- a-InGaZnO4 (cooling rate 270 K/ps), O atom (bonded to 3 In; 2.74 Å from the defect) at an O vacancy holding two H (charge 0; as two H on metals; the missing O was bonded to 2 In, 1 Ga and 1 Zn; nearest metals Ga at 1.8 Å, In at 2.2 Å, In at 2.3 Å, Zn at 2.3 Å and In at 3.6 Å): LAK on r2SCAN geometries (remark: such values missed their lab check; a learned potential made the glass) quadrupole coupling C_Q of ¹⁷O -3.61 MHz